Relaxed structures from a DFT study of Sn on Ga's site at the Ga core of the perfect 60° dislocation in GaAs (F-43m)

They can include metastable forms and reference structures, such as a clean host or a free molecule. Learned potentials proposed many of the starting structures, and made any amorphous part.

The defect in the dipole's cell (As288Ga287Sn, net moment 1 μB), relaxed in r2SCAN:
576
Lattice="18.9511 -19.7375 -0.8986 22.6495 19.7375 0.508 0 0 16.0337" pbc="T T T"
As 24.824 -0.434 -0.238
As 22.994 -3.712 0.006
Ga 18.33 -2.879 -0.007
Ga 25.294 -2.874 0.008
Ga 23.17 -6.175 0.137
As 16.095 -3.753 0.083
As 30.339 -3.434 0.148
As 20.66 -16.857 0.217
Ga 23.037 -16.025 0.21
As 23.195 -13.558 0.237
As 25.606 -10.277 0.227
Ga 20.925 -9.453 0.222
As 20.866 -6.993 0.16
As 27.954 -6.922 0.196
Ga 16.265 -6.192 0.222
Ga 16.136 -16.029 0.274
As 16.28 -13.576 0.332
Ga 25.558 -12.768 0.25
Ga 18.584 -12.738 0.269
As 18.622 -10.284 0.268
Ga 27.952 -9.442 0.265
Ga 30.296 -5.988 0.261
Ga 14.069 -9.474 0.39
As 14.009 -7.054 0.392
Ga 11.642 -3.018 0.416
As 11.138 -0.643 0.383
As 11.784 -10.28 0.517
Ga 32.897 -2.735 0.521
Ga 9.472 -6.368 0.624
As 7.16 -7.049 0.729
As 9.469 -3.987 0.746
As 40.454 -0.431 0.68
As 33.523 -0.309 0.743
Ga 35.935 0.455 0.702
As 36.473 2.877 0.848
Ga 5.173 -2.857 0.88
Ga 32.139 3.99 1.027
Ga 34.446 7.054 0.97
As 5.715 -0.441 1.077
Ga 8.139 0.33 1.067
Ga 1.219 0.445 1.058
As 8.828 2.741 1.138
As 32.131 6.375 1.072
As 29.908 3.115 1.151
As 11.316 5.998 1.248
Ga 27.563 7.073 1.244
Ga 29.812 10.282 1.169
Ga 11.36 3.448 1.264
Ga 13.651 6.921 1.324
As 13.656 9.442 1.272
As 27.522 9.493 1.262
Ga 25.333 13.587 1.346
Ga 25.448 3.739 1.41
As 18.406 6.152 1.407
As 25.315 6.185 1.354
Ga 20.711 6.982 1.404
As 20.669 9.443 1.38
Ga 16.003 10.261 1.356
Ga 22.974 10.28 1.355
As 16.067 12.748 1.366
As 23.028 12.737 1.386
Ga 18.428 13.558 1.404
As 25.508 16.039 1.427
As 14.444 -0.543 1.54
As 16.253 2.835 1.458
As 23.212 2.86 1.501
Ga 18.555 3.686 1.488
As 18.66 16.022 1.489
Ga 21.026 16.869 1.486
As 21.362 -0.44 1.742
Ga 16.672 0.387 1.663
Ga 23.619 0.421 1.723
As 28.28 -0.356 1.763
As 19.509 -3.717 2.02
As 26.601 -3.655 2.043
Ga 21.782 -2.882 1.98
Ga 14.926 -2.928 2.068
Ga 28.952 -2.771 2.09
Ga 30.277 0.905 2.061
Ga 19.547 -16.02 2.227
Ga 22.044 -12.733 2.241
As 22.093 -10.268 2.227
Ga 24.423 -9.453 2.221
As 17.416 -7.013 2.226
As 24.385 -6.977 2.154
Ga 19.692 -6.171 2.156
Ga 26.712 -6.135 2.175
As 17.21 -16.878 2.266
As 19.714 -13.562 2.265
As 29.118 -10.318 2.289
Ga 17.482 -9.458 2.277
As 31.473 -6.884 2.299
Ga 15.183 -12.726 2.35
As 15.198 -10.292 2.378
Ga 12.867 -6.262 2.413
As 12.745 -3.85 2.399
Ga 10.637 -9.517 2.544
Ga 33.852 -6.122 2.459
As 34.025 -3.636 2.528
As 10.61 -7.12 2.601
Ga 36.464 -2.856 2.584
As 36.983 -0.425 2.697
Ga 39.367 0.426 2.687
Ga 6.072 -6.207 2.758
Ga 8.461 -3.095 2.793
Ga 32.577 0.732 2.79
As 6.16 -3.777 2.858
Ga 35.468 3.795 2.871
As 35.541 6.216 2.949
As 33.177 3.089 2.989
As 9.052 -0.728 3.093
As 2.286 -0.415 3.055
Ga 4.662 0.437 3.082
As 5.215 2.864 3.11
Ga 7.661 3.62 3.138
Ga 30.994 7.123 3.099
Ga 28.764 3.903 3.174
As 7.764 6.112 3.16
As 28.718 6.311 3.233
Ga 10.142 6.889 3.231
As 30.962 9.522 3.153
As 12.67 2.704 3.306
Ga 12.487 10.32 3.254
Ga 26.394 10.303 3.283
As 26.425 12.739 3.333
Ga 13.147 0.234 3.424
As 26.6 2.912 3.422
Ga 14.989 3.635 3.42
As 14.88 6.122 3.352
As 21.883 6.159 3.413
Ga 17.208 6.962 3.399
Ga 24.162 7.005 3.362
As 17.182 9.439 3.367
As 24.113 9.454 3.351
Ga 19.509 10.262 3.385
As 19.573 12.729 3.406
Ga 21.904 13.563 3.402
As 19.766 2.858 3.516
Ga 22.039 3.703 3.49
As 22.115 16.02 3.477
Ga 24.447 16.89 3.451
As 17.895 -0.445 3.713
Ga 20.155 0.411 3.704
Ga 27.046 0.496 3.717
As 24.823 -0.433 3.77
As 23.009 -3.708 4.008
Ga 18.323 -2.879 3.998
Ga 25.316 -2.871 4.004
Ga 23.175 -6.171 4.141
As 16.09 -3.754 4.089
As 20.654 -16.859 4.222
Ga 23.034 -16.025 4.217
As 23.193 -13.558 4.245
As 25.607 -10.275 4.235
Ga 20.926 -9.452 4.229
As 20.87 -6.992 4.167
As 27.954 -6.92 4.205
Ga 16.262 -6.194 4.229
As 30.332 -3.433 4.178
Ga 16.13 -16.032 4.282
As 16.278 -13.578 4.339
Ga 25.557 -12.766 4.258
Ga 18.583 -12.739 4.276
As 18.622 -10.284 4.275
Ga 27.952 -9.44 4.273
Ga 30.296 -5.989 4.271
Ga 14.066 -9.478 4.397
As 14.007 -7.057 4.399
Ga 11.643 -3.017 4.425
As 11.14 -0.642 4.392
As 11.783 -10.286 4.524
Ga 32.874 -2.735 4.514
Ga 9.472 -6.368 4.632
As 7.159 -7.047 4.738
As 40.438 -0.435 4.681
Ga 35.918 0.45 4.71
As 9.47 -3.986 4.755
As 33.505 -0.313 4.756
Ga 5.177 -2.857 4.89
As 36.467 2.873 4.854
Ga 32.141 3.97 5.024
Ga 34.444 7.046 4.975
As 5.719 -0.442 5.086
Ga 8.142 0.33 5.076
Ga 1.21 0.443 5.062
As 8.83 2.743 5.146
As 32.132 6.359 5.075
As 29.907 3.108 5.16
Ga 29.811 10.284 5.178
Ga 11.361 3.449 5.271
As 11.318 6.001 5.255
Ga 13.652 6.922 5.332
Ga 27.563 7.071 5.256
As 13.656 9.445 5.279
As 27.522 9.492 5.272
Ga 25.446 3.741 5.42
As 18.407 6.149 5.416
As 25.314 6.186 5.363
Ga 20.712 6.981 5.413
As 20.67 9.443 5.389
Ga 16.001 10.271 5.359
Ga 22.974 10.278 5.364
As 23.028 12.735 5.396
As 16.062 12.761 5.368
Ga 18.423 13.559 5.412
Ga 25.333 13.586 5.355
As 25.513 16.037 5.437
As 14.445 -0.544 5.549
As 16.253 2.834 5.467
As 23.21 2.86 5.509
Ga 18.556 3.684 5.497
As 18.626 16.024 5.482
Ga 21.004 16.866 5.485
As 21.358 -0.44 5.747
Ga 16.673 0.386 5.671
Ga 23.615 0.421 5.73
As 28.273 -0.357 5.775
As 19.503 -3.718 6.02
Ga 21.773 -2.882 5.974
As 26.591 -3.657 6.053
Ga 14.928 -2.929 6.077
Ga 28.938 -2.773 6.11
Ga 30.271 0.9 6.083
Ga 19.545 -16.021 6.234
Ga 22.042 -12.735 6.249
As 22.091 -10.269 6.235
Ga 24.421 -9.455 6.228
As 17.414 -7.014 6.233
As 24.382 -6.979 6.161
Ga 19.69 -6.172 6.16
Ga 26.708 -6.137 6.182
As 17.208 -16.88 6.273
As 19.713 -13.563 6.273
As 29.117 -10.32 6.297
Ga 17.48 -9.459 6.284
As 31.47 -6.887 6.309
Ga 15.182 -12.727 6.358
As 15.197 -10.293 6.385
Ga 12.867 -6.263 6.421
As 12.746 -3.851 6.409
Ga 33.847 -6.121 6.467
As 34.01 -3.634 6.524
Ga 10.636 -9.518 6.55
As 10.611 -7.121 6.608
Ga 36.452 -2.857 6.591
As 36.976 -0.427 6.703
Ga 39.363 0.425 6.693
Ga 6.073 -6.207 6.767
Ga 8.463 -3.095 6.802
Ga 32.573 0.732 6.808
As 6.162 -3.777 6.868
Ga 35.467 3.793 6.878
As 33.176 3.088 6.998
As 35.54 6.215 6.957
As 9.053 -0.729 7.102
As 2.284 -0.416 7.057
Ga 4.66 0.436 7.086
As 5.214 2.863 7.116
Ga 7.66 3.619 7.145
Ga 30.994 7.12 7.1
Ga 28.767 3.895 7.186
As 7.763 6.111 7.168
As 28.72 6.305 7.242
Ga 10.141 6.888 7.238
As 30.962 9.52 7.158
As 12.671 2.704 7.313
Ga 12.485 10.318 7.262
Ga 26.394 10.303 7.292
As 26.426 12.738 7.342
Ga 13.146 0.233 7.432
As 26.598 2.912 7.431
Ga 14.99 3.634 7.428
As 14.88 6.12 7.359
As 21.883 6.158 7.422
Ga 17.207 6.964 7.405
Ga 24.162 7.004 7.372
As 17.18 9.441 7.371
As 24.113 9.453 7.361
Ga 19.508 10.264 7.393
As 19.569 12.731 7.414
Ga 21.901 13.564 7.409
As 19.766 2.857 7.526
Ga 22.04 3.702 7.499
As 22.105 16.022 7.476
Ga 24.44 16.889 7.453
As 17.896 -0.446 7.722
Ga 20.156 0.41 7.713
Ga 27.039 0.496 7.728
As 24.815 -0.432 7.775
As 22.977 -3.715 8.003
Ga 18.329 -2.88 8.007
Ga 25.27 -2.876 7.992
Ga 23.165 -6.177 8.145
As 16.095 -3.754 8.098
As 20.657 -16.858 8.228
Ga 23.035 -16.026 8.224
As 25.603 -10.279 8.243
Ga 20.922 -9.456 8.236
As 20.862 -6.996 8.173
As 27.948 -6.927 8.212
Ga 16.264 -6.193 8.237
As 30.309 -3.44 8.191
Ga 16.133 -16.031 8.291
As 16.278 -13.577 8.347
As 23.193 -13.56 8.252
Ga 25.556 -12.77 8.266
Ga 18.582 -12.74 8.284
As 18.619 -10.285 8.283
Ga 27.949 -9.447 8.282
Ga 30.287 -5.995 8.279
Ga 14.067 -9.476 8.404
As 14.008 -7.056 8.407
Ga 11.644 -3.018 8.435
As 11.14 -0.643 8.402
As 11.783 -10.284 8.531
Ga 32.863 -2.735 8.516
Ga 9.473 -6.369 8.641
As 7.16 -7.05 8.746
As 40.446 -0.434 8.682
Ga 35.927 0.453 8.721
As 9.471 -3.987 8.764
As 33.509 -0.314 8.773
Ga 5.174 -2.857 8.896
As 36.469 2.876 8.862
Ga 32.137 3.979 9.026
Ga 34.443 7.049 8.981
As 5.716 -0.442 9.093
Ga 8.139 0.329 9.083
Ga 1.214 0.444 9.066
As 32.129 6.366 9.08
As 8.828 2.741 9.154
As 29.911 3.09 9.172
Ga 29.813 10.281 9.185
Ga 11.36 3.447 9.279
As 11.316 5.997 9.263
Ga 13.651 6.918 9.339
Ga 27.564 7.071 9.263
As 13.655 9.439 9.286
As 27.522 9.492 9.28
Ga 25.447 3.74 9.43
As 18.406 6.151 9.423
As 25.315 6.185 9.372
Ga 20.711 6.981 9.421
As 20.669 9.443 9.396
Ga 15.999 10.266 9.365
Ga 22.973 10.279 9.372
As 23.028 12.736 9.402
As 16.059 12.756 9.374
Ga 18.42 13.56 9.422
Ga 25.332 13.587 9.362
As 25.508 16.039 9.441
As 16.253 2.834 9.475
As 23.211 2.859 9.519
Ga 18.555 3.685 9.505
As 18.628 16.027 9.485
Ga 21.006 16.868 9.489
As 14.445 -0.544 9.558
Ga 16.674 0.386 9.68
Ga 23.615 0.42 9.74
As 21.359 -0.441 9.758
As 28.269 -0.36 9.778
As 19.508 -3.717 10.034
As 26.512 -3.68 10.03
Ga 21.78 -2.882 9.989
Ga 14.93 -2.929 10.086
Ga 28.821 -2.803 10.064
Ga 30.281 0.881 10.11
Ga 19.55 -16.021 10.24
As 22.085 -10.274 10.242
Ga 24.412 -9.466 10.235
As 17.416 -7.011 10.242
As 24.365 -6.991 10.167
Ga 19.693 -6.171 10.171
Ga 26.687 -6.158 10.183
As 17.217 -16.874 10.28
As 19.713 -13.563 10.28
Ga 22.041 -12.738 10.256
As 29.112 -10.329 10.306
Ga 17.483 -9.456 10.292
As 31.46 -6.901 10.316
Ga 15.187 -12.72 10.365
As 15.199 -10.288 10.393
Ga 12.868 -6.263 10.43
As 12.748 -3.851 10.417
Ga 33.843 -6.141 10.476
As 34.053 -3.654 10.495
Ga 10.638 -9.519 10.559
As 10.612 -7.121 10.617
Ga 36.483 -2.843 10.604
As 37.006 -0.413 10.708
Ga 39.384 0.429 10.695
Ga 6.073 -6.208 10.775
Ga 8.461 -3.095 10.81
Ga 32.599 0.758 10.822
As 6.16 -3.777 10.875
Ga 35.475 3.807 10.883
As 33.18 3.115 11
As 35.543 6.226 10.964
As 9.051 -0.728 11.11
As 2.281 -0.415 11.066
Ga 4.658 0.435 11.095
As 5.212 2.862 11.125
Ga 30.995 7.119 11.11
Ga 7.658 3.616 11.153
Ga 28.769 3.896 11.189
As 7.76 6.106 11.176
As 28.72 6.305 11.248
Ga 10.139 6.882 11.246
As 30.963 9.519 11.167
As 12.67 2.704 11.322
Ga 12.483 10.308 11.268
Ga 26.394 10.304 11.3
As 26.425 12.74 11.349
Ga 13.147 0.233 11.441
As 26.601 2.91 11.439
Ga 14.989 3.635 11.437
As 14.879 6.121 11.368
As 21.883 6.159 11.43
Ga 17.206 6.963 11.413
Ga 24.162 7.005 11.38
As 17.179 9.441 11.378
As 24.112 9.454 11.369
Ga 19.508 10.263 11.4
As 19.572 12.73 11.419
Ga 21.903 13.565 11.416
As 19.766 2.857 11.534
Ga 22.04 3.702 11.508
As 22.107 16.023 11.481
Ga 24.441 16.89 11.46
As 17.896 -0.445 11.731
Ga 20.156 0.41 11.723
Ga 27.043 0.493 11.735
As 24.82 -0.434 11.787
As 22.993 -3.712 12.025
Ga 18.329 -2.879 12.018
Ga 25.291 -2.874 12.021
As 16.095 -3.753 12.108
As 30.069 -3.569 12.121
As 20.653 -16.861 12.239
Ga 23.03 -16.032 12.234
Ga 20.928 -9.45 12.246
As 20.867 -6.991 12.184
As 27.898 -6.979 12.219
Ga 16.265 -6.193 12.247
Ga 23.171 -6.175 12.159
Ga 16.168 -15.996 12.301
As 23.185 -13.568 12.261
Ga 25.545 -12.784 12.275
Ga 18.595 -12.726 12.293
As 18.626 -10.275 12.292
As 25.584 -10.301 12.251
Ga 27.924 -9.48 12.291
Ga 30.218 -6.077 12.277
As 16.294 -13.552 12.357
Ga 14.068 -9.476 12.414
As 14.009 -7.055 12.416
Ga 11.644 -3.018 12.442
As 11.139 -0.643 12.409
As 11.784 -10.284 12.541
Ga 9.472 -6.369 12.649
Sn 32.751 -2.657 12.603
As 40.445 -0.432 12.696
Ga 36.037 0.543 12.73
As 7.16 -7.049 12.755
As 9.47 -3.987 12.772
As 33.655 -0.14 12.798
Ga 5.173 -2.857 12.905
As 36.513 2.943 12.874
Ga 32.139 3.98 13.041
Ga 34.446 7.049 12.992
As 5.715 -0.441 13.101
Ga 8.139 0.33 13.092
Ga 1.213 0.442 13.078
As 32.131 6.367 13.092
As 8.827 2.742 13.163
As 29.909 3.101 13.177
Ga 29.812 10.282 13.194
Ga 11.36 3.448 13.288
As 11.316 5.999 13.273
Ga 13.651 6.919 13.349
Ga 27.564 7.072 13.269
As 13.655 9.441 13.296
As 27.522 9.492 13.287
Ga 25.448 3.74 13.437
As 18.406 6.151 13.432
As 25.315 6.185 13.38
Ga 20.711 6.982 13.429
As 20.669 9.444 13.404
Ga 16.001 10.264 13.374
Ga 22.973 10.28 13.38
As 23.028 12.738 13.411
As 16.068 12.754 13.381
Ga 18.429 13.557 13.428
Ga 25.332 13.588 13.37
As 25.507 16.04 13.45
As 16.253 2.834 13.484
As 23.212 2.859 13.526
Ga 18.555 3.685 13.513
As 18.643 16.022 13.494
Ga 21.017 16.868 13.497
As 14.445 -0.544 13.567
Ga 16.674 0.386 13.689
As 21.361 -0.441 13.768
As 28.284 -0.365 13.785
Ga 23.618 0.419 13.75
As 19.509 -3.716 14.044
Ga 21.782 -2.882 14.003
As 26.55 -3.672 14.08
Ga 14.929 -2.928 14.094
Ga 28.876 -2.798 14.122
Ga 30.295 0.882 14.073
Ga 24.416 -9.462 14.247
As 24.371 -6.987 14.182
Ga 19.693 -6.17 14.181
Ga 26.695 -6.152 14.206
As 17.221 -16.873 14.292
Ga 19.554 -16.019 14.254
As 19.715 -13.561 14.291
Ga 22.043 -12.736 14.268
As 22.088 -10.272 14.254
As 29.115 -10.325 14.314
Ga 17.484 -9.455 14.303
As 17.417 -7.011 14.252
As 31.464 -6.888 14.319
Ga 15.188 -12.718 14.377
As 15.2 -10.286 14.404
Ga 12.868 -6.262 14.439
As 12.748 -3.85 14.425
Ga 33.859 -6.151 14.486
Ga 10.638 -9.518 14.568
As 10.611 -7.12 14.626
As 34.134 -3.675 14.637
Ga 36.532 -2.844 14.623
As 37.017 -0.409 14.727
Ga 39.39 0.43 14.718
Ga 6.073 -6.207 14.783
Ga 8.46 -3.095 14.818
Ga 32.595 0.774 14.833
As 6.159 -3.777 14.883
Ga 35.476 3.809 14.903
As 33.178 3.124 15.025
As 35.544 6.228 14.978
As 9.05 -0.728 15.118
As 2.282 -0.415 15.077
Ga 4.659 0.436 15.105
As 5.212 2.862 15.134
Ga 30.995 7.12 15.12
Ga 7.659 3.617 15.163
Ga 28.766 3.9 15.196
As 7.761 6.108 15.186
As 30.963 9.52 15.176
As 12.669 2.704 15.331
As 28.719 6.308 15.256
Ga 10.14 6.885 15.257
Ga 12.485 10.316 15.279
Ga 26.394 10.304 15.308
Ga 13.146 0.234 15.449
As 26.602 2.909 15.445
Ga 14.989 3.635 15.445
As 14.879 6.121 15.378
As 21.883 6.159 15.438
Ga 17.207 6.964 15.422
Ga 24.162 7.005 15.388
As 17.179 9.441 15.389
As 24.112 9.454 15.376
Ga 19.508 10.263 15.409
As 19.574 12.73 15.43
As 26.425 12.74 15.358
Ga 21.904 13.566 15.426
As 19.766 2.858 15.542
Ga 22.04 3.703 15.515
As 22.107 16.024 15.495
Ga 24.442 16.89 15.471
As 17.897 -0.445 15.74
Ga 20.157 0.411 15.732
Ga 27.049 0.492 15.738
